Calculated properties

We ran r2SCAN+U on NiGeO3(01-12) surface (R-3) (outermost layer O, subsurface O and NiGe, from the bulk band edges) and found that its valence band maximum below the vacuum level is 7.1 eV. When Bi2B8O15(001) surface (P-1) (outermost layer O, subsurface BiB2O3, from the bulk band edges) is calculated with r2SCAN, the valence band maximum below the vacuum level is 5.2 eV. When K2HgCl4·H2O(001) surface (Pbam) (outermost layer K2Cl2, subsurface 2 H, from the bulk band edges) is calculated with r2SCAN, the valence band maximum below the vacuum level is 5.9 eV. We ran HSE06 on Bi(TeO3)I(110) surface (P21/c) (outermost layer O, subsurface O (out of TeO2), Te, TeO (out of TeO2) and O, from the bulk band edges) and found that its valence band maximum below the vacuum level is 6.3 eV. When BaAu2P4(001) surface (Fddd) (outermost layer a half layer of Ba, subsurface 2 P, from the bulk band edges) is calculated with r2SCAN, the valence band maximum below the vacuum level is 2.4 eV. We ran r2SCAN+rVV10 on SnTe2S6(40-1) surface (C2/m) (outermost layer S, subsurface Te, from the bulk band edges) and found that its valence band maximum below the vacuum level is 5.8 eV. When Ce3AlTiS7(10-11) surface (P63) (outermost layer a half layer of S, subsurface S, from the bulk band edges) is calculated with r2SCAN, the valence band maximum below the vacuum level is 4.4 eV. When Mg2OSe(100) surface (Pmmn) (outermost layer Mg2OSe, subsurface Mg2OSe, from the bulk band edges) is calculated with r2SCAN, the valence band maximum below the vacuum level is 5.3 eV. We ran HSE06 on CuMnSbO6(100) surface (P42nm) (outermost layer 3 O, subsurface CuMnSb, pattern: 2 of 2 that end so, from the bulk band edges) and found that its valence band maximum below the vacuum level is 8.8 eV. When Ag2CdSiSe2S2(010) surface (Fmm2) (outermost layer a half layer of Ag, subsurface Se, from the bulk band edges) is calculated with HSE06, the valence band maximum below the vacuum level is 6.2 eV. We ran HSE06 on huntite-type LaFe3(BO3)4(11-23) surface (outermost layer 2 O (out of 3 O), subsurface B, a half layer of Fe, O, a half layer of O, Fe, a half layer of B, O (out of LaO), a half layer of O and 3 O, from the bulk band edges) and found that its valence band maximum below the vacuum level is 7.7 eV. We ran HSE06 on the (110) surface of MgTe (F-43m) (ending in MgTe over MgTe, from the bulk band edges) and found that its valence band maximum below the vacuum level is 6.4 eV. We ran r2SCAN+rVV10 on the (10-1) surface of Nb2Se9 (P-1) (ending in Se over Se and Se, from the bulk band edges) and found that its valence band maximum below the vacuum level is 4.9 eV. When the (0001) surface of Ni(OH)2 (P-3m1) (ending in H over O, from the bulk band edges) is calculated with r2SCAN+U+rVV10, the valence band maximum below the vacuum level is 3.5 eV. When Ba3Al2N4(011) surface (Pnna) (outermost layer a half layer of N, subsurface a half layer of Al, a half layer of N and Ba, from the bulk band edges) is calculated with r2SCAN, the valence band maximum below the vacuum level is 2.3 eV. When Ca4V2O9(10-10) surface (P-3c1) (outermost layer 2 Ca, subsurface O, from the bulk band edges) is calculated with r2SCAN, the valence band maximum below the vacuum level is 3.6 eV.